DFT results

(100)-oriented tetragonal Au4Pd2Sr surface (space group #139), thickness t = 3.5 Å | r2SCAN+SOC (remark: doubtful: it includes the strain energy of another functional's geometry) | surface energy: 1.31 J m-2
(100)-oriented orthorhombic InAgSe2 surface (space group #33), thickness t = 14.6 Å | r2SCAN | surface energy: 0.33 J m-2
(11-20)-oriented hexagonal CrMo2VN4 surface (space group #187), thickness t = 5.5 Å | mBEEF (remark: doubtful: it includes the strain energy of another functional's geometry) | surface energy: 2.36 J m-2
(110)-oriented cubic GaCuRhTa surface (space group #216), thickness t = 4.3 Å | optB88-vdW (remark: doubtful: it includes the strain energy of another functional's geometry) | surface energy: 1.70 J m-2
(11-20)-oriented hexagonal NiRu2Mo3 surface (space group #187), thickness t = 5.4 Å | r2SCAN | surface energy: 2.67 J m-2
(110)-oriented cubic RhMnTe surface (space group #216), thickness t = 8.6 Å | HSEsol (remark: doubtful: it includes the strain energy of another functional's geometry) | surface energy: 1.07 J m-2
(001)-oriented α-PbCl2-type MnF2 surface, thickness t = 10.3 Å | r2SCAN (remark: not the ground state; doubtful: the cells may differ in a second way, such as a distortion that only some of them made, so their differences needn't come from the stated change) | surface energy: 0.34 J m-2
(110)-oriented tetragonal Pd3RhSc4 surface (space group #123), thickness t = 4.5 Å | HSE06 (remark: doubtful: it includes the strain energy of another functional's geometry) | surface energy: 1.28 J m-2
(10-11)-oriented trigonal Bi2Zn2Ca surface (space group #164), thickness t = 10.4 Å | r2SCAN | surface energy: 0.28 J m-2
(100)-oriented tetragonal GaRh2BaAs surface (space group #107), thickness t = 4.2 Å | PBEsol | surface energy: 1.26 J m-2
(010)-oriented orthorhombic Co5IrSc6 surface (space group #65), thickness t = 19.7 Å | r2SCAN | surface energy: 1.86 J m-2
(110)-oriented tetragonal Al5Ni surface (space group #123), thickness t = 9.9 Å | PBEsol | surface energy: 1.28 J m-2
(100)-oriented tetragonal KHI2 surface (space group #140), thickness t = 7.9 Å | PBEsol | surface energy: 0.08 J m-2
Hf4SiP (space group P4/mcc), (101) surface, 10.1 Å film | r2SCAN+SOC (remark: doubtful: it includes the strain energy of another functional's geometry) | surface energy: 2.22 J m-2
(11-20)-oriented rhombohedral Hg2Cd2STe3 surface (space group #160), thickness t = 4.5 Å | HSEsol (remark: doubtful: it includes the strain energy of another functional's geometry) | surface energy: 0.17 J m-2
In2Ga2N3As (space group R3m), (11-20) surface, 5.3 Å film | r2SCAN+D3(BJ)-ATM (remark: doubtful: it includes the strain energy of another functional's geometry) | surface energy: 1.13 J m-2
UPAs (space group P4/nmm), (100) surface, 7.6 Å film | PBEsol+SOC (remark: doubtful) | surface energy: 1.62 J m-2
(100)-oriented tetragonal Au2CaSi2 surface (space group #139), thickness t = 12.9 Å | PBEsol | surface energy: 1.04 J m-2
(100)-oriented monoclinic Al4Cu2Co surface (space group #12), thickness t = 12.5 Å | BEEF-vdW (remark: doubtful: it includes the strain energy of another functional's geometry) | surface energy: 1.07 J m-2
(11-20)-oriented rhombohedral Ga4BAs3Sb2 surface (space group #160), thickness t = 8.0 Å | HSE06 (remark: doubtful: it includes the strain energy of another functional's geometry) | surface energy: 0.59 J m-2
(010)-oriented orthorhombic W3Ti surface (space group #71), thickness t = 6.6 Å | r2SCAN | surface energy: 3.22 J m-2
(100)-oriented orthorhombic AlB2PAs2 surface (space group #44), thickness t = 3.5 Å | WC (remark: doubtful: it includes the strain energy of another functional's geometry) | surface energy: 0.87 J m-2
(010)-oriented orthorhombic Sc3P surface (space group #62), thickness t = 12.4 Å | PBEsol | surface energy: 1.59 J m-2
(100)-oriented tetragonal GaAuMg2Se4 surface (space group #121), thickness t = 8.9 Å | PBEsol | surface energy: 0.62 J m-2